InAlO3 (space group P63/mmc), at 4.5 GPa
functional: DFT-LDA
mean atomic volume: 10.5 Å3/atom